When tetraisopropoxohafnium adsorbed on a full inhibitor layer of bis(dimethylamino)dimethylsilane (bound by SiMe2(NMe2)2 + H* → SiC4H12N* + C2H7N; 1.7 per nm²), less one molecule per cell, on amorphous HfO2 surface with an OH density of 6.7 nm⁻² (lateral cell area: 1.19 nm²) is calculated with transition-state theory on rev-vdW-DF2//r²SCAN+rVV10 (remark: not checked against measurements; crowded by its periodic images; one patch of a glass that a learned potential made; with estimated vibrations), the Arrhenius activation energy of molecular desorption (250 °C) is 1.48 eV, the log10 of the rate constant of molecular desorption in s⁻¹ (150 °C) is 6.2, the log10 of the rate constant of molecular desorption in s⁻¹ (250 °C) is 9.6 and the log10 of the rate constant of molecular desorption in s⁻¹ (350 °C) is 11.9. When Mo(CO)6 adsorbed on a full inhibitor layer of benzaldehyde (bound by benzaldehyde → benzaldehyde*; 2.2 per nm²), less one molecule per cell, on bare TiN(100) (1.78 nm² cell) is calculated with transition-state theory on optB88-vdW//r²SCAN+rVV10 (remark: not checked against measurements; its electronic state is in doubt; with estimated vibrations), the Arrhenius activation energy of molecular desorption (250 °C) is 1.07 eV, the log10 of the rate constant of molecular desorption in s⁻¹ (150 °C) is 6.1, the log10 of the rate constant of molecular desorption in s⁻¹ (250 °C) is 8.5 and the log10 of the rate constant of molecular desorption in s⁻¹ (350 °C) is 10.2. When MoCl5 adsorbed on a full inhibitor layer of benzoic acid (bound by PhCOOH → C7H5O2* + ½ H2; 2.0 per nm²), less one molecule per cell, on pristine W(110) (lateral cell area: 1.48 nm²) is calculated with transition-state theory on optB88-vdW//r²SCAN+rVV10 (remark: not checked against measurements; with estimated vibrations), the Arrhenius activation energy of molecular desorption (400 °C) is 6.15 eV, the log10 of the rate constant of molecular desorption in s⁻¹ (250 °C) is -40.6, the log10 of the rate constant of molecular desorption in s⁻¹ (400 °C) is -27.4 and the log10 of the rate constant of molecular desorption in s⁻¹ (550 °C) is -19.0. We ran transition-state theory on r²SCAN+rVV10 on dicarbonyl(methylcyclopentadienyl)(nitrosyl)molybdenum adsorbed on a full inhibitor layer of acetic acid (bound by AcOH + OH* → C2H3O2* + H2O; 3.4 per nm²) on amorphous SiO2 with 4.1 OH per nm² (1.45 nm² cell) (remark: not checked against measurements; one patch of a glass that a learned potential made; the slab has a lower form; with estimated vibrations) and found that its Arrhenius activation energy of molecular desorption (250 °C) is 0.62 eV, its log10 of the prefactor of molecular desorption in s⁻¹ (250 °C) is 17.9, its log10 of the rate constant of molecular desorption in s⁻¹ (150 °C) is 10.5, its log10 of the rate constant of molecular desorption in s⁻¹ (250 °C) is 11.9 and its log10 of the rate constant of molecular desorption in s⁻¹ (350 °C) is 12.9. When H2O adsorbed on a full inhibitor layer of 1,3-dimethylimidazol-2-ylidene (bound by IMe → C5H7N2* + ½ H2; 3.8 per nm²) on pristine Ru(0001) (lateral cell area: 1.57 nm²) is calculated with transition-state theory on r²SCAN+rVV10 (remark: this method missed its lab check on layers' densities and losses; may be too slow, as its settled product isn't used), the Arrhenius activation energy of molecular desorption (250 °C) is 0.42 eV, the log10 of the prefactor of molecular desorption in s⁻¹ (250 °C) is 15.2, the log10 of the rate constant of molecular desorption in s⁻¹ (150 °C) is 10.1, the log10 of the rate constant of molecular desorption in s⁻¹ (250 °C) is 11.1, the log10 of the rate constant of molecular desorption in s⁻¹ (350 °C) is 11.7 and the log10 of the rate constant of molecular desorption in s⁻¹ (450 °C) is 12.2. We ran transition-state theory on rev-vdW-DF2//r²SCAN+rVV10 on MoO2Cl2 adsorbed on a full inhibitor layer of (dimethylamino)trimethylsilane (bound by SiMe3(NMe2) → SiC5H14N* + ½ H2; 1.9 per nm²), less one molecule per cell, on pristine Cu(110) (lateral cell area: 1.08 nm²) (remark: not checked against measurements; with estimated vibrations) and found that its Arrhenius activation energy of molecular desorption (400 °C) is 1.84 eV, its log10 of the rate constant of molecular desorption in s⁻¹ (250 °C) is -0.6, its log10 of the rate constant of molecular desorption in s⁻¹ (400 °C) is 3.4 and its log10 of the rate constant of molecular desorption in s⁻¹ (550 °C) is 5.9.